## ZrSnS4 [P2/m]
r2SCAN+D3(BJ) results
a-axis length: 5.896 Å
unit cell dimension b: 3.653 Å
c-axis lattice parameter: 6.411 Å
crystal density: 4.069 g cm⁻³
avg. NN distance rNN: 2.553 Å
mean Sn–neighbor distance (6 nearest neighbors): 2.572 Å